DFT results

the gas-phase dissociative ionization e⁻ + AlMe(NEtMe) → Al(NEtMe) + CH3⁺ + 2 e⁻ by B2GP-PLYP-D3(BJ)//ωB97X-D3(BJ) (remark: not checked against measurements) => thermochemical threshold energy at 0 K 11.41 eV
gas-phase dissociative ionization e⁻ + MoCp(allyl)(CO) → MoCp(CO) + allyl⁺ + 2 e⁻ by r²SCAN-D4//ωB97X-D3(BJ) (remark: not checked against measurements; a ground state's spin is unsure) => thermochemical threshold energy at 0 K 11.55 eV
formation of the NbCl₂⁺/F⁻ ion pair in electron collisions with free NbFCl₂ molecules by PBE0-D3(BJ)//ωB97X-D3(BJ) (remark: not checked against measurements) => thermochemical threshold energy at 0 K 10.55 eV
gas-phase dissociative electron attachment e⁻ + GeMe3Br → GeMe3 + Br⁻ by r²SCAN-D4//ωB97X-D3(BJ) (remark: not checked against measurements) => thermochemical threshold energy at 0 K 0.53 eV
I-atom loss on electron ionization of gaseous CCl₂I (products: CCl₂⁺ + I + 2 e⁻) by PBE0-D3(BJ)//ωB97X-D3(BJ) (remark: not checked against measurements) => thermochemical threshold energy at 0 K 10.84 eV
gas-phase dissociative ionization e⁻ + Cu(OtBu) → Cu + OtBu⁺ (rearranged) + 2 e⁻ by B2GP-PLYP-D3(BJ)//ωB97X-D3(BJ) (remark: not checked against measurements) => thermochemical threshold energy at 0 K 8.52 eV
reaction Cd(OH)₂(g) + e⁻ → Cd(OH)(g) + OH⁺(g) + 2e⁻ by B2GP-PLYP-D3(BJ)//ωB97X-D3(BJ) (remark: not checked against measurements) => thermochemical threshold energy at 0 K 16.39 eV
dissociative attachment process e + PI₂ → I + PI⁻ in the gas phase by PBE0-D3(BJ)//ωB97X-D3(BJ) (remark: not checked against measurements) => thermochemical threshold energy at 0 K 0.74 eV
ionizing collision of an electron with a free SeH(CF₃) molecule producing Se(CF₃) + H⁺ + 2e by ωB97M-V//ωB97X-D3(BJ) (remark: not checked against measurements) => thermochemical threshold energy at 0 K 16.71 eV
electron-impact ion-pair formation from gas-phase Ti(SiH₃)Cl₃ giving rearranged Ti(SiH₃)Cl₂⁺ and Cl⁻ by CCSD(T)//ωB97X-D3(BJ) (remark: not checked against measurements; some of this molecule's thresholds have a large triples correction) => thermochemical threshold energy at 0 K 8.81 eV
gas-phase dissociative ionization e⁻ + MoO2Et → MoO2 + C2H5⁺ + 2 e⁻ by ωB97M-V//ωB97X-D3(BJ) (remark: not checked against measurements) => thermochemical threshold energy at 0 K 11.09 eV
gas-phase dissociative ionization e⁻ + Ir(Me-amd)(C2H4)2 → Ir(Me-amd)(C2H4)⁺ + C2H4 + 2 e⁻, Me-amd: N,N'-dimethylacetamidinato by PBE0-D3(BJ)//ωB97X-D3(BJ) (remark: not checked against measurements) => thermochemical threshold energy at 0 K 8.32 eV
gas-phase dissociative ionization e⁻ + AlMe2(NH3) → AlMe(NH3) + CH3⁺ + 2 e⁻ by r²SCAN-D4//ωB97X-D3(BJ) (remark: not checked against measurements) => thermochemical threshold energy at 0 K 12.55 eV
formation of the SnH⁺/Br⁻ ion pair in electron collisions with free SnHBr molecules by CCSD(T)//ωB97X-D3(BJ) (remark: not checked against measurements) => thermochemical threshold energy at 0 K 7.31 eV
reaction HfF(OH)₂(g) + e⁻ → HfF(OH)(g) + OH⁺(g) + 2e⁻ by PBE0-D3(BJ)//ωB97X-D3(BJ) (remark: not checked against measurements) => thermochemical threshold energy at 0 K 18.43 eV
gas-phase dissociative ionization e⁻ + dmae → (CH3)2NCH2CHO⁺ + H + 2 e⁻, parent molecule: 2-dimethylaminoethoxyl radical by CCSD(T)//ωB97X-D3(BJ) (remark: not checked against measurements) => thermochemical threshold energy at 0 K 8.64 eV